Simulation summary

| formula | symmetry | case | theory | remark | result |
|---|---|---|---|---|---|
| Hg₆S₃Se₂Te | P3m1, No. 156 | - | MACE-MPA-0 (machine-learned potential) | - | formation energy from the elements -0.2 eV per atom |
| Ba2IrZnN | P4/mmm | -1% uniaxial strain along [110] | DFT-r2SCAN | - | lattice parameter along the a axis 5.797 angstrom; unit cell dimension c 3.770 angstrom; mass per unit volume 7.161 g/cm³; average nearest-neighbor distance 2.605 angstrom; smallest first-neighbour distance of barium 2.898 angstrom; longest Ba bond length in the first coordination shell 2.898 angstrom |
| Be₂Zn₄S₂Te₃Se | C2, No. 5 | - | DFT-HSE06 | doubtful: it includes the strain energy of another functional's geometry | alloy formation enthalpy from the Imm2 parent compounds BeZn₂SSe₂ and BeZn₂STe₂ 8.773 meV atom⁻¹ |
| InGa3BBi5 | R3m | on the lattice of InGa3BSb5 | HSE03 | - | calculated Eg 0.0 eV |